Calculated properties

Task: estimate the r²SCAN result for a nanosheet of CCl4OSc4.
Answer: electronic density of states near the Fermi level (within about 0.2 eV) 0.296 states/eV per atom

Task: estimate the PBEsol result for PtNi3SiGe3 [Pm].
Answer: electronic density of states near the Fermi level (within about 0.2 eV) 0.327 states/eV per atom

Task: estimate the LDA result for CoSi2V [#123].
Answer: electronic density of states near the Fermi level (within about 0.2 eV) 0.875 states/eV per atom and avg. Fermi velocity v_F 1.962 10⁵ m/s

Task: estimate the RPBE result for HfN3Zr2 [#164] (-3% (0001) biaxial strain, out-of-plane dimension fixed).
Answer: electronic density of states near the Fermi level (within about 0.2 eV) 0.272 states/eV per atom

Q: What does SCAN give for BRe3 [#63]?
A: The electronic density of states near the Fermi level (within about 0.2 eV) is 0.538 states/eV per atom.

Q: What does revPBE give for CdLi2Sn [#225]?
A: The electronic density of states near the Fermi level (within about 0.2 eV) is 0.354 states/eV per atom and the avg. Fermi velocity v_F is 9.203 10⁵ m/s.

Task: estimate the PBEsol result for InGaBi2 [P-4m2] (remark: doubtful).
Answer: electronic density of states near the Fermi level (within about 0.2 eV) 0.104 states/eV per atom

Task: estimate the PBEsol result for palladium [#63].
Answer: electronic density of states near the Fermi level (within about 0.2 eV) 1.593 states/eV per atom, avg. Fermi velocity v_F 3.241 10⁵ m/s and structural energy difference ΔE relative to the fcc phase 167.7 meV/atom

Task: estimate the optB88-vdW result for AgHf2 [#139].
Answer: electronic density of states near the Fermi level (within about 0.2 eV) 0.431 states/eV per atom and avg. Fermi velocity v_F 4.642 10⁵ m/s

Task: estimate the LDA result for PSbZn3 [#25].
Answer: electronic density of states near the Fermi level (within about 0.2 eV) 0.166 states/eV per atom

Q: What does PBEsol give for Fe2LiTl [#194]?
A: The electronic density of states near the Fermi level (within about 0.2 eV) is 0.863 states/eV per atom, the spin polarization near E_F is -51.00 % and the largest atomic spin magnetic moment is 2.402 μB.

Q: What does PBE give for a nanosheet of AsGe2V?
A: The electronic density of states near the Fermi level (within about 0.2 eV) is 0.440 states/eV per atom.